trigonal Cd1 Hg1 Se1 Te1 in P3m1, trigonal | HSEsol | calculated E$_{g}$ 0.00 eV